We ran DFT-r2SCAN on an H atom (of a hydroxyl; nearest O at 1.002 and 1.57 Å; its O has Zn at 2.01 Å (which has 4 O), In at 2.17 Å (5 O), In at 2.30 Å (6 O)) at interstitial H (charge +1; as a hydroxyl; nearest metals Zn at 2.2 Å, Ga at 2.5 Å, In at 2.7 Å, In at 2.7 Å and In at 2.7 Å) in a-In–Ga–Zn–O with cation ratio In:Ga:Zn = 5:1:3 (remark: such values missed their lab check, which had only other elements; a learned potential made the glass; the structure isn't a minimum in HSE06) and found that its NQCC C_Q for ²H is 0.189 MHz and its asymmetry parameter η of the electric field gradient tensor is 0.03. We ran LAK on r²SCAN geometries on an H atom (of a hydroxyl; nearest O at 0.999 and 1.67 Å; its O has Ga at 1.97 Å (which has 4 O), Zn at 2.09 Å (4 O), In at 2.52 Å (4 O)) at interstitial H (charge -1; as a hydroxyl; nearest metals Ga at 2.4 Å, Zn at 2.6 Å, In at 2.7 Å, In at 2.7 Å and Zn at 3.0 Å) in a-In–Ga–Zn–O with cation ratio In:Ga:Zn = 1:3:6 (remark: such values missed their lab check, which had only other elements; a learned potential made the glass; metals trap two of the electrons, and in HSE06 such forms are almost never as stable as charge +1) and found that its NQCC C_Q for ²H is 0.193 MHz and its asymmetry parameter η of the electric field gradient tensor is 0.04.